Cl₃CsV [P6₃/mmc] by r2SCANh → E_g (r2SCANh) 3.97 eV, difference between the direct and fundamental band gaps (r2SCANh) 0.00 eV
AlCrO₃ [R3c] by r2SCANh → E_g (r2SCANh) 4.21 eV, difference between the direct and fundamental band gaps (r2SCANh) 0.03 eV
BaCaSn [Pnma] by r2SCANh → E_g (r2SCANh) 0.84 eV
CoKO₂ [I-42d] by r2SCANh → E_g (r2SCANh) 1.80 eV, difference between the direct and fundamental band gaps (r2SCANh) 0.00 eV
CsFeGeO₄ [P6₃] by r2SCANh → E_g (r2SCANh) 4.09 eV, difference between the direct and fundamental band gaps (r2SCANh) 0.11 eV
Cl₃CrTl [C2/c] by r2SCANh → E_g (r2SCANh) 1.13 eV, difference between the direct and fundamental band gaps (r2SCANh) 0.08 eV
Ca₂FeMoO₆ [P2₁/c] by r2SCANh → E_g (r2SCANh) 0.17 eV, difference between the direct and fundamental band gaps (r2SCANh) 0.50 eV
BaCrCl4 [I4/mcm] by r2SCANh → E_g (r2SCANh) 3.30 eV, difference between the direct and fundamental band gaps (r2SCANh) 0.09 eV
ilmenite-type MnO₃V [P-1] by r2SCANh → E_g (r2SCANh) 1.59 eV, difference between the direct and fundamental band gaps (r2SCANh) 0.08 eV